DFT results

compound; space group; method; D_calc [g/cc]; energy above the convex hull of competing phases [meV/atom]; crystal binding energy relative to isolated atoms [eV/atom]
Sr4CaO5; No. 166; r2SCAN meta-GGA; 4.74; 18; 5.35